DFT results

With RPBE//rev-vdW-DF2, we obtain for the reaction Ir(MeCp)(cod)* → Ir(MeCp)* + cod* on Ir(211) precovered with 1.1 (MeCp) per nm² (1.82 nm² cell, cod: 1,5-cyclooctadiene) (remark: DFT didn't follow the whole path) an E_TS − E(gas-phase reactant) of 0.93 eV.
Calculations on the dissociation of adsorbed N2H4 into adsorbed NH2NH and H on Rh(111) at an EtCp precoverage of 1.9 nm⁻² (1.57 nm² cell) with r²SCAN+rVV10//rev-vdW-DF2 (remark: the same calculation in rev-vdW-DF2 missed its lab check on clean surfaces' barriers; any barrier to entering the layer is left out; the slab's lower magnetic state isn't used) yield an E_TS − E(gas-phase reactant) of -0.40 eV.
With rev-vdW-DF2, we obtain for splitting of Zn(C2H5)2* into Zn(C2H5)* and C2H5* on the (0001) face of ruthenium with preadsorbed oxygen at 9.8 × 10¹⁴ cm⁻² (1.02 nm² cell) (remark: this method missed its lab check on clean surfaces' barriers; any barrier to entering the layer is left out) an E_TS − E(gas-phase reactant) of -1.16 eV.
Calculations on the dissociation of adsorbed MoO2Cl2 into adsorbed MoO2Cl and Cl on Al-precovered Mo(321) (5.4 Al atoms per nm²) (1.11 nm² cell) with r²SCAN+rVV10//rev-vdW-DF2 (remark: the same calculation in rev-vdW-DF2 missed its lab check on clean surfaces' barriers) yield an E_TS − E(gas-phase reactant) of -5.06 eV.